{"formula": "PdPt3Si4", "sg": "P-1, No. 2", "xc": "r²SCAN", "unit-cell parameter a [angstrom]": 6.644, "lattice parameter b [angstrom]": 6.652, "unit-cell parameter c [angstrom]": 6.965, "calculated density [g cm⁻³]": 11.13, "mean NN distance [angstrom]": 2.421, "shortest Pt–neighbor distance in the first coordination shell [angstrom]": 2.406}
{"formula": "TlInF6", "sg": "R-3, No. 148", "xc": "HSE", "remark": "doubtful: it relaxed to a cell whose proportions differ from the given one's by over 8%", "average volume per atom [Å3/atom]": 16.7}
{"formula": "Ga3AuO6", "sg": "P-1, No. 2", "xc": "GGA-PBEsol", "hole effective mass m_h* harmonically averaged over directions [mₑ]": 2.312}
{"formula": "RbLiPtF6", "sg": "P-31c, No. 163", "xc": "HSE", "remark": "doubtful: it includes the strain energy of another functional's geometry", "formation enthalpy [eV/atom]": -2.26}
{"formula": "Fe3Pt4In", "sg": "Pmmm", "xc": "PET-OMat-S (machine-learned potential)", "remark": "without LO-TO splitting", "highest optical phonon frequency at Γ [cm^-1]": 215}
{"formula": "Rb2NaCoH6", "sg": "P-3m1, No. 164", "xc": "PBEsol+DMFT", "largest paramagnetic-state d-shell local moment at long times [Bohr magnetons]": 0.000, "maximum equal-time d-shell moment [Bohr magnetons]": 1.179}
{"formula": "CBr2S4", "sg": "Pna2_1, No. 33", "xc": "r²SCAN+rVV10", "formation enthalpy [eV/atom]": -0.06}
{"formula": "FeCoPd4Ni5", "sg": "Cm, No. 8", "case": "+3% biaxial strain in the (001) plane, other dimensions held", "xc": "SevenNet-0 (machine-learned potential)", "E(ε) − E(0) [meV per atom]": 26.49, "mean in-plane normal stress in the tension-positive convention [GPa]": 10.29}
{"formula": "NbCu6Al5", "sg": "Cmmm, No. 65", "xc": "GGA-PBEsol", "remark": "doubtful: it relaxed to a cell whose proportions differ from the given one's by over 8%; without LO-TO splitting", "highest optical phonon frequency at Γ [cm^-1]": 374}
{"formula": "Ni9GaGe2", "sg": "I4/mmm", "case": "I4/mmm order with 67% unlike pairs", "xc": "SevenNet-l3i5 (machine-learned potential)", "polycrystalline transverse sound velocity [km s⁻¹]": 2.768, "elastic Debye temperature θ_D [K]": 411.3}
{"formula": "Y3RuSn3Ge2", "sg": "P-62m, No. 189", "xc": "optB86b-vdW", "remark": "doubtful: it includes the strain energy of another functional's geometry", "formation enthalpy [eV/atom]": -0.67}
{"formula": "silver aluminium oxide", "sg": "P6_3/mmc, No. 194", "case": "+1.2% shear strain between [11-20] and [1-100]", "xc": "r²SCAN", "m_e* [mₑ]": 0.52}
{"formula": "LaCoSn6", "sg": "P4/mmm", "xc": "BEEF-vdW", "near-Fermi-level density of states (DOS, window half-width ≈ 0.2 eV) [states/eV per atom]": 0.872}
{"formula": "BaY2Se3", "sg": "P-3m1", "case": "P3m1 order with 17% unlike pairs", "xc": "SevenNet-0 (machine-learned potential)", "energy relative to the ordered C2/m structure [meV per atom]": -6.470}
{"formula": "Na6CdSn2", "sg": "C2/m, No. 12", "case": "-2% biaxial strain in the (100) plane", "xc": "r²SCAN", "unit-cell parameter a [angstrom]": 10.35, "lattice parameter b [angstrom]": 5.347, "unit-cell parameter c [angstrom]": 9.168, "calculated density [g cm⁻³]": 3.209, "mean NN distance [angstrom]": 3.014, "shortest Na–neighbor distance in the first coordination shell [angstrom]": 3.120}
{"formula": "Al3Cu3SeS5", "sg": "P31m, No. 157", "xc": "GGA-PBEsol", "hole effective mass m_h* harmonically averaged over directions [mₑ]": 1.126}